Calculated properties

| formula | symmetry | functional | remark | K/G | longitudinal acoustic velocity [km/s] | sound velocity vT (shear mode) [km/s] | average sound speed v_avg [km/s] | θD [K] | theoretical minimum κL [W/(m·K)] |
|---|---|---|---|---|---|---|---|---|---|
| thallium oxalate | P21/c | r²SCAN | - | 2.48 | 2.09 | 1.07 | 1.20 | 141 | 0.37 |
| Y3AsTe3 | P63/m | r²SCAN+rVV10 | - | 1.68 | 3.62 | 2.09 | 2.32 | 208 | 0.39 |
| Ga7BN8 | Cm | r²SCAN | - | 1.70 | 7.90 | 4.54 | 5.04 | 683 | 2.0 |
| V2Ir9Pt | P4/mmm | r²SCAN | metallic, and in good metals electrons carry most of the heat | 1.67 | 5.58 | 3.22 | 3.57 | 441 | 1.1 |